As measured, BeO (bromellite, P63mc) has a formation enthalpy of -609.4 kJ/mol (298.15 K). When beta-BeO is calculated with PBE, the formation enthalpy is -2.73 eV/atom.

When LiAlSi (P4/nmm) is calculated with PBEsol, the formation enthalpy is -0.15 eV/atom.

When TmNiP (F-43m, no. 216) is calculated with PET-OMat-S (machine-learned potential), the formation enthalpy is -0.98 eV/atom.

When PbSiCSn (R3m, no. 160) is calculated with r²SCAN+rVV10 (remark: doubtful: it includes the strain energy of another functional's geometry), the formation enthalpy is 0.37 eV/atom.

We ran PET-OMAD-S (machine-learned potential) on In$_4$P$_3$As (I-42m, no. 121) and found that its formation enthalpy is -0.20 eV/atom.

We ran PET-MAD-S 1.6 (machine-learned potential) on CdBe4SSe4 (Imm2) and found that its formation enthalpy is -0.92 eV/atom.

When NdCo3NiC (No. 191) is calculated with PBE, the formation enthalpy is -0.14 eV/atom.

When TaW2CN2 (Amm2) is calculated with PBE (remark: doubtful: it includes the strain energy of another functional's geometry), the formation enthalpy is -0.40 eV/atom.

When LiPt$_6$Zn (P4/mmm, no. 123) is calculated with revPBE (remark: doubtful: it includes the strain energy of another functional's geometry), the formation enthalpy is -0.33 eV/atom.

We ran LDA on Sc4GaN5 (R-3m) (remark: doubtful: it includes the strain energy of another functional's geometry) and found that its formation enthalpy is -1.97 eV/atom.

When Sr$_2$BiNbO$_6$ (P4/mmm, no. 123) is calculated with PBE (remark: doubtful: it includes the strain energy of another functional's geometry), the formation enthalpy is -2.24 eV/atom.

When Cd4SSeTe2 (Pmm2) is calculated with PET-OMat-S (machine-learned potential), the formation enthalpy is -0.36 eV/atom.

We ran revTPSS on FeRe$_2$CSn (P4/mmm, no. 123) (remark: not the ground state) and found that its formation enthalpy is 0.25 eV/atom.

When PbVCSn (Pmm2) is calculated with PET-MAD-S 1.6 (machine-learned potential), the formation enthalpy is 0.58 eV/atom.

When NbP (I4$_1$md, no. 109) is calculated with r²SCAN, the formation enthalpy is -1.10 eV/atom.

Experiment gives Al2Cu (θ, I4/mcm) a formation enthalpy of -40.2 kJ/mol, or -0.139 eV/atom. We ran PBE+D3(BJ) on fluorite-type Al$_2$Cu (remark: doubtful: it includes the strain energy of another functional's geometry) and found that its formation enthalpy is -0.13 eV/atom.